First-principles data

- sublimation La2(OtBu)2(C5H5)4(s) → La2(OtBu)2(C5H5)4(g), hypothetical molecular crystal, P21/c, primitive cell containing 2 f.u., structure prototype: the Er analog: rev-vdW-DF2 (remark: this method missed its lab check on differences between like compounds; this functional's sublimation energies depend on the pseudopotentials) vibrationless sublimation energy Δ<sub>sub</sub>E at 0 K 172.0 kJ mol⁻¹, subl. enthalpy (298 K) 167.1 kJ mol⁻¹, static sublimation energy without molecular relaxation 177.3 kJ mol⁻¹, energy of the gas-phase optimised molecule relative to the isolated molecule in its crystal conformation -5.4 kJ mol⁻¹